Simulation summary

Task: estimate the r2SCAN+rVV10 result for the band of the N-H stretch of weakly hydrogen-bonded NH bonded to Hf and Si (one mode per cell) at the reacting site before the step N-Hf(NH2)(NMe2)2* + NH3 → N-Hf(NH2)2(NMe2)* + HNMe2 (earlier: Hf(NMe2)4 binds at N-H and loses NMe2 as HNMe2, then NH3 replaces the grafted group's NMe2 with NH2, releasing HNMe2) on β-phase Si3N4 (0001) surface with areal densities of 6.0 NH2/nm² and 6.0 NH/nm² (in-plane cell area of 1.5 nm²) (remark: not checked against measurements).
Answer: surface-normal component of the infrared intensity per cell 2.6 km/mol

Task: estimate the r2SCAN+rVV10 result for the Pd_4 cluster on a 1T-HfS2 monolayer (before reaction with the surface) (remark: this method missed its lab check).
Answer: relative energy of the upright or heaped isomer with respect to the flat-lying isomer 1.31 eV

Task: estimate the LAK on r2SCAN geometries result for thallium-doped InP (F-43m) with a dopant concentration of 6.1×10²⁰ atoms/cm³ (3.12% of the indium replaced) (periodically repeated neutral impurity, at the pure host's r2SCAN+rVV10 lattice constants, SOC not included) (remark: the same calculation in HSE06 missed its lab check).
Answer: calculated doping-induced change in the separation of the host-like conduction and valence band edges -0.084 eV

Q: What does PBE0-D3(BJ)//ωB97X-D3(BJ) give for the gas-phase ion-pair formation e⁻ + Mg(NMe2)2 → Mg(NMe2)⁻ + NMe2⁺ (rearranged) + e⁻ (remark: not checked against measurements)?
A: The thermodynamic energy threshold E_thr at 0 K is 7.38 eV.

Q: What does HISS give for H_i near the interfaces of ZrO2 with a SiO2 interlayer on Si(001) (a-ZrO2 region, 1.0 Å from interface 3 (second interface of SiO2 with ZrO2), 1×O at q = +1, 2×Zr at q = -1) (remark: one site in one model; the H stays a proton, with its electrons on the stack's own atoms; not converged with the cell's size; its depth differs with its charge; the same calculation in HSE06 missed its lab check)?
A: The effective U for charge state 0 is -2.69 eV.

Task: estimate the rev-vdW-DF2 result for atomic H on the Al/Ru-terminated RuAl(110) surface (1.3 H atoms/nm², most stable site).
Answer: maximum atomic displacement d_max in the host 0.06 angstrom and host deformation energy 0.03 eV

Q: What does RPBE on rescaled rev-vdW-DF2 geometries give for F absorbed interstitially just under the Al-terminated Al3Ti(110) surface (weakest-bound F at 5.7 atoms/nm² (4/cell), most stable subsurface site at depth ≤ 2.15 Å, others still adsorbed) (remark: the same calculation in rev-vdW-DF2 missed its lab check on pure metals)?
A: The E − E(F on surface) is 1.77 eV.

Q: What does PBEsol on r2SCAN geometries give for a substitutional Sn impurity at the N site in WN (space group Pm-3m, cubic) (remark: not checked against measurements)?
A: The solution energy of Sn relative to bulk Sn and N2 is 6.11 eV.

Q: What does r2SCAN+rVV10 give for the band of the bend of OH bonded to two Hf (mixed with the antisymmetric Hf-O stretch of OH bonded to two Hf; the 5th highest in wavenumber of 6 such; 3 modes per cell) at the reacting site before the step O-H* + O-HfCl3* → (O)2HfCl2* + HCl (earlier: HfCl4 binds at O-H and loses Cl as HCl) on amorphous HfO2 with a surface OH density of 6.7 nm⁻² (in-plane cell area of 1.2 nm²) (remark: such values missed their lab check in r2SCAN+rVV10; one small patch, and a learned potential made the glass)?
A: The min. harmonic freq. in the band is 606 1/cm, the max. harmonic freq. in the band is 628 1/cm and the harmonic vibrational frequency for an electric field normal to the surface is 627 1/cm.

Task: estimate the RPBE//r2SCAN+rVV10 result for the etch step *MoF5 + *F → MoF6(g) (the Mo is an adatom, and takes F from the terrace) on Mo(110) + 8.0 F nm⁻² (terrace) (surface area of 1.12 nm² per cell) (remark: not checked against measurements; a higher saddle may lie on the way; a lower path may exist; the product is barely a minimum; the saddle may be that of another motion).
Answer: activation energy of the reverse reaction, measured from the adsorbed products 0.03 eV

Task: estimate the r2SCAN-D4//ωB97X-D3(BJ) result for the gas-phase abstraction Cu(hfac)(cod) + H → Cu(cyclo[CH2CH2CHCHCH2CHCHCH])(hfac) + H2 (cod: 1,5-cyclooctadiene, hfac: hexafluoroacetylacetonate) (remark: the same calculation in ωB97M-V missed its lab check on activation energies).
Answer: enthalpy of activation at 298 K (doublet pathway, from separated reactants) -16.7 kJ mol⁻¹

Task: estimate the ωB97X-D3(BJ) result for the transition state for the gas-phase protolysis reaction MoO2I2 + H2O2 → MoO2(OOH)I + HI (singlet PES).
Answer: modulus of the imaginary frequency ω‡ 808 1/cm and net charge of the first reactant fragment from Hirshfeld population analysis -0.05 e

Task: estimate the HISS result for a substitutional Rh impurity at the Sn site in tetragonal rutile SnO2 (overall spin moment 1 μB when the defect charge is 0, 0 μB when it is -1) (remark: such values missed their lab check).
Answer: vertical emission energy for radiative capture of an electron by the defect in charge state 0 0.76 eV, E_opt (vertical), electron photoionization to the conduction band from charge -1 2.30 eV, photon energy of vertical emission on hole capture at charge -1, if radiative 1.75 eV and vertical optical ionization energy, hole to the valence band, initial charge state 0 3.29 eV

Task: estimate the PBEsol with a finer k-mesh on r2SCAN+rVV10 geometries result for a shorted capacitor of wurtzite Al0.86B0.14N (0001) between MoSi2(110) electrodes (8 cation planes thick, ordered alloy with zigzag chains of the rarer cation, tetragonal MoSi2 strained to fit the film, abrupt single-domain model) (remark: the same calculation in HSE06 missed its lab check; an electrode reconstructed).
Answer: EC − EF at the interface that the polarisation points away from 2.44 eV, Φn (P pointing toward the interface) 2.10 eV, p-type Schottky barrier with polarisation pointing away from the interface 1.96 eV and hole injection barrier at the electrode to which the polarization points 2.30 eV

Q: What does r2SCAN+rVV10//rev-vdW-DF2 give for WOCl4 adsorbed on the Si-terminated (112) surface of tetragonal WSi2 precovered with Si at 14.5 nm⁻² (in-plane cell area 1.24 nm²) (remark: the same calculation in rev-vdW-DF2 missed its lab check on clean surfaces; the surface itself rearranges; the layer rearranges into a lower form than its reference; the search may have missed a lower arrangement of the layer)?
A: The binding energy to the surface (negative if bound) is -2.23 eV.

Q: What does r2SCAN molecular dynamics give for one impact of a neutral 15 eV Ar atom on GaN(0001) with 0.75 ML Cl (three per four top-layer Ga atoms) (perpendicular impact 0.1 Å from the topmost atom (Cl), trajectory 0.13 Å from Cl at +2.1 Å relative to the top and 0.40 Å from Ga at the top, substrate T = 0 K) (remark: not checked against measurements; one trajectory, not a mean)?
A: The number of unrestored bonds in the slab between the remaining atoms, after relaxing is 6 and the number of new bonds in the slab between the atoms that remain, after relaxing is 6.

Task: estimate the HSE06 result for Nb substituting for Mo next to P substituting for S in free-standing single-layer 2H-MoS2 (remark: such values missed their lab check).
Answer: (0/-) charge transition level above the VBM 0.72 eV, (0/-) charge transition level below the CBM 1.50 eV, vacuum-referenced (0/-1) charge transition level -5.66 eV, (-/2-) charge transition level above the VBM 1.87 eV, (-/2-) charge transition level below the CBM 0.35 eV and vacuum-referenced (-1/-2) charge transition level -4.50 eV

Q: What does r2SCAN give for CuI (space group F-43m, cubic) ([100] tensile deformation with full transverse and shear relaxation)?
A: The volume change at 15% tensile strain is 3.4 %, the volume change at 17.5% tensile strain is 4.3 %, the volume change at 20% tensile strain is 5.0 %, the volume change at 22.5% tensile strain is 6.0 %, the volume change at 25% tensile strain is 6.9 % and the volume change at 27.5% tensile strain is 8.0 %.

Task: estimate the ωB97M-V/SMD//B3LYP-D4 with 12 explicit outer waters and a learned potential's vibrations result for the aqueous conversion of [Co(C6H5N3)(OH)(H2O)4]²⁺ (octahedral, singlet, ligand bound by 1 ring N, protonated at ring N) to [Co(C6H4N3)(H2O)5]²⁺ (octahedral, quintet, ligand bound by 1 ring N) (balanced by liquid water; ligand, in any protonation state: benzotriazole) (remark: not checked against measurements; unsure by about 10 kJ/mol).
Answer: standard Gibbs free energy change at 25 °C 33.0 kJ mol⁻¹

Q: What does PBEsol give for a single Pd adatom at a close-packed step on vicinal Cu(100) (remark: the same calculation in r2SCAN+rVV10 missed its lab check on metal adatoms)?
A: The atomic adsorption energy at the ascending step edge, relative to the free atom (negative if bound) is -4.405 eV.

Task: estimate the PBEsol on HSE06 geometries result for a substitutional O impurity at the P site next to the H interstitial in GaP (charge +1, spin 1/2, about Cs symmetry, nucleus: Ga with 1 H at 2.19 Å and 3 P at 2.33 to 2.34 Å, with the most spin) (remark: this charge is never the stable one; the isotropic part lacks core polarization).
Answer: A_iso(⁶⁹Ga) 546 MHz and Ga-69 dipolar hyperfine constant A_dip (A∥ = A_iso + 2A_dip) 84.8 MHz

Task: estimate the r2SCAN+rVV10 result for the reaction O-H* + HfCp(NMe2)3 → O-Hf(C5H5)(NMe2)2* + HNMe2 (first ligand exchange) on hydroxylated monoclinic ZrO2 (-111) with a bridging OH density of 4.5 nm⁻² (in-plane supercell area of 1.33 nm²) (remark: this method missed its lab check on barriers).
Answer: reaction barrier with respect to the adsorbed initial state 0.37 eV, energy of the activated complex with the isolated reactants taken as zero -1.21 eV, reverse barrier height measured from the adsorbed product state 1.24 eV and largest energy rise from any state to any later state along the reaction coordinate, including product desorption 0.37 eV

Task: estimate the binary-encounter-Bethe (BEB) theory on G0W0 levels//ωB97X-D3(BJ) result for gaseous Hf(NCO)3 (name: tris(isocyanato)hafnium) (remark: not checked against measurements).
Answer: ionization rate constant Kiz for Maxwellian electrons at Te = 2 eV 5.1e-16 m³/s, ionization rate constant Kiz for Maxwellian electrons at Te = 3 eV 3.5e-15 m³/s, ionization rate constant Kiz for Maxwellian electrons at Te = 5 eV 2.1e-14 m³/s and ionization rate constant Kiz for Maxwellian electrons at Te = 10 eV 1.1e-13 m³/s

Q: What does HSE06 give for Mo on Ga's site in beta-Ga2O3 (space group C2/m) (charge 0, spin 3/2, on the Ga site with 6 O at a mean 2.00 Å, about Cs symmetry, nucleus: Ga with 6 O at 1.93 to 2.08 Å, 3.09 Å from the atom with the most spin, mean of 2 alike)?
A: The ⁶⁹Ga quadrupole coupling constant is -7.30 MHz, the quadrupolar asymmetry parameter ηQ is 0.84, the local spin population from Voronoi analysis is 0.008 electrons, the PAW-sphere s spin population of the atom is 0.007 electrons, the p-orbital spin population in the atom's PAW sphere is 0.002 electrons and the d-orbital spin population in the atom's PAW sphere is 0.001 electrons.

Task: estimate the B2GP-PLYP-D3(BJ)//ωB97X-D3(BJ) result for the gas-phase ion-pair formation e⁻ + La(OH)(OiPr)2 → La(OiPr)2⁺ + OH⁻ + e⁻ (remark: not checked against measurements).
Answer: thermodynamic energy threshold E_thr at 0 K 8.04 eV

Task: estimate the r2SCAN on r2SCAN+rVV10 geometries result for the reaction Si-Si + HBr → Si-Br + H-Si of one molecule with one Si-Si bond in hydrogenated amorphous Si network (H12Si108) in which 10% of the atoms are H (at one 2.33 Å bond selected for its low-energy transition state, attacked Si coordinated to 4 Si, leaving Si to 4 Si at 89°, 111° and 134° to that bond) (remark: not checked against measurements; a learned potential made the glass; some cells of the glass have a lower form).
Answer: initial-state energy (molecule next to the bond) referenced to the free gas and the bare glass -0.08 eV

Task: estimate the r2SCAN result for an O atom (bonded to 1 In and 2 Ga at 1.85 to 2.05 Å) in amorphous In-Ga oxide (In:Ga = 1:5) (defect-free, quenched sample 8) (remark: such values missed their lab check; a learned potential made the glass).
Answer: ¹⁷O quadrupolar coupling constant C_Q 5.03 MHz and ηQ 0.32

Q: What does rev-vdW-DF2 give for a 4-layer stack of MoSi2N4 in AbBcBbA BcCaCcB CaAbAaC BcCaCcB stacking (stacking notation starts at the bottom, capitals mark anions) (remark: not checked against measurements)?
A: The vertical distance between the adjacent surface atomic planes of layers 1 and 2, counted from the bottom is 2.993 angstrom, the vertical distance between the adjacent surface atomic planes of layers 2 and 3, counted from the bottom is 2.990 angstrom and the vertical distance between the adjacent surface atomic planes of layers 3 and 4, counted from the bottom is 2.992 angstrom.

Q: What does r2SCAN+rVV10 give for H-passivated Ge(110), one H per top Ge, with 8.8 nm⁻² O added by adsorption (surface area of 1.36 nm² per cell)?
A: The Bader charge averaged over added O bonded to 1 Ge and 1 H is -1.24 e, the mean Ge–O bond length for added O bonded to 1 Ge and 1 H is 1.802 angstrom and the mean H–O bond length for added O bonded to 1 Ge and 1 H is 0.987 angstrom.

Task: estimate the PW6B95-D3(BJ)//ωB97X-D3(BJ) result for the gas-phase formation of Sn(CH3S)Cl and HCl from SnCl2 and CH3SH by protonolysis.
Answer: ΔHr(T = 298 K) 32.3 kJ mol⁻¹

Task: estimate the HSE06 result for substitutional Si–Se vacancy complex, with Si at the W site, in freestanding monolayer 2H-WSe2 (remark: such values missed their lab check).
Answer: (-/2-) charge transition level above the VBM 2.50 eV, (-/2-) charge transition level below the CBM -0.42 eV and vacuum-referenced (-1/-2) charge transition level -2.97 eV

Q: What does r2SCAN give for F_O in a-InGaZnO4 (cooling rate 270 K/ps) (O site with bonds of 1.84 Å to Ga, 1.98 and 2.15 Å to Zn and 2.20 Å to In before substitution) (remark: a learned potential made the glass; not checked against measurements; one site in one model)?
A: The Fermi level, counted upwards from the conduction band minimum, at which the ion takes two electrons and parts into a neutral O vacancy and a distant ion (charge +1) is 0.63 eV.